Computed values

## the aqueous cleavage of the Al-As bond of Al(OH)2(H2O)-AsH2 (a cluster model of AlAs) by HBr, 3 further explicit waters, etchant at 1 mol/L, its parts already together, direct path with no adduct
ωB97M-V/SMD//B3LYP-D4 results
remark: this method missed its lab check; the change with temperature is unreliable; the metal has fewer neighbors than in many solids, so may react far more easily than its film; the metal may hold too few waters; ωB97M-V's barriers on metals are below measured ones
Gibbs energy barrier at 80 °C (largest rise from the reactants or any minimum reached first): 52.9 kJ/mol
log10 of the Eyring rate per bond in s⁻¹ (80 °C, 1 mol/L of preassociated etchant): 5.0

## ZnGaInO₄ (No. 10), nearest-neighbor Fᵢ–Mg_Zn pair, ordered-cation model, N↑ − N↓ equivalent to 2 μB at q = +1 and 1 μB at q = 0, q = 0 not in its lowest-energy configuration but a metastable one
DD-r²SCAN + one-dimensional multiphonon theory with HSE06 coupling results
remark: the same atoms are lower as another defect; the spin is unsure; from an extrapolated curve; other routes probably dominate; such values missed their lab check badly, and real capture can be far faster
direct multiphonon capture cross-section at 300 K (electron capture at charge +1): 8.4e-21 cm²
direct multiphonon capture cross-section at 300 K (hole capture at charge 0): 2.6e-16 cm²

## elementary step SiI₂* → SiI* + I* on the Si-terminated (101̄2) surface of TaSi₂ at a preadsorbed Si coverage of 15.7 nm⁻², supercell area of 1.53 nm²
RPBE//rev-vdW-DF2 results
remark: the surface itself rearranges; the layer rearranges into a lower form than its reference; the barrier may be too high, as the path starts above the reactants' lowest state; counts from the reactant's rearranged layer; the top may be too high, as its layer is in a higher form than the reactant's; the layer is metastable
activation barrier from the adsorbed reactant: 0.46 eV
reverse activation barrier from the separately adsorbed products: 0.70 eV

## wurtzite CdSe (P63mc) with Br on 6.25% of the Se sites (1.1×10²¹ cm⁻³), periodic array of neutral dopants, at the undoped r2SCAN+rVV10 lattice, no spin-orbit coupling
TASK on r²SCAN geometries results
remark: not checked against measurements
number of free electrons per dopant: 1